Computed values

[r2SCAN meta-GGA] (1 0 0) AlInRh4Sc2 surface (P4/mmm, #123), terminated by ScRh2In over ScRh2Al and, on the other side, terminated by ScRh2Al over ScRh2In: mean specific surface energy = 1.80 J m-2, average isotropic surface stress (positive = tensile) = 2.7 N/m
[r2SCAN meta-GGA] Ti5Si (R32), (10-11) surface, ending in Ti over Si and, on the other side, ending in Ti over Ti and Ti: mean specific surface energy = 2.22 J m-2, average isotropic surface stress (positive = tensile) = 2.1 N/m
[r²SCAN+rVV10] (0 0 1) SnCd2GeAs4 surface (I-4, #82), terminated by 2 As over CdGe and, on the other side, terminated by CdSn over 2 As: mean specific surface energy = 0.88 J m-2, average isotropic surface stress (positive = tensile) = 1.0 N/m
[r2SCAN meta-GGA] Sr2Ir4InSb3 (P-4m2), (101) surface, ending in IrSb over IrSb and IrSb and, on the other side, ending in 2 Sr over IrIn: mean specific surface energy = 1.00 J m-2, average isotropic surface stress (positive = tensile) = 1.2 N/m
[r2SCAN meta-GGA] GdSnO (P4/nmm), (001) surface, ending in Gd over 2 O and, on the other side, ending in Sn over Sn: mean specific surface energy = 1.11 J m-2, average isotropic surface stress (positive = tensile) = 0.0 N/m
[r2SCAN meta-GGA] (1 0 0) ZnPt3Sr2Ge4 surface (P-4m2, #115), terminated by SrPt2Ge2 over SrPtZnGe2 and, on the other side, terminated by SrPtZnGe2 over SrPt2Ge2: mean specific surface energy = 0.95 J m-2, average isotropic surface stress (positive = tensile) = 1.7 N/m
[r2SCAN meta-GGA] (10-11) Co11Tb3B4 surface (P6/mmm, #191), terminated by TbCo3B over Co and, on the other side, terminated by Co over TbCo2B2: mean specific surface energy = 2.33 J m-2, average isotropic surface stress (positive = tensile) = 1.7 N/m
[r²SCAN+rVV10] (2 1 0) ZrBa6S8 surface (Fm-3m, #225), terminated by S over 2 Ba (out of Ba4S2) and S and, on the other side, terminated by Ba2S2 (out of Ba4S2) over S: mean specific surface energy = 0.64 J m-2, height of occupied surface states above the valence-band maximum (VBM) = 0.65 eV, average isotropic surface stress (positive = tensile) = 0.3 N/m